{"compound": "Mg₅La₄Y", "space_group": "P4/mmm, #123", "method": "PET-OMat-S (machine-learned potential)", "remark": "without LO-TO splitting", "highest zone-center phonon frequency [cm⁻¹]": 205}
{"compound": "YZrAs", "system": "(100)-cut slab, about 8 Å thick (on the ordered crystal's own axes)", "method": "HSE06", "work function [eV]": 3.7}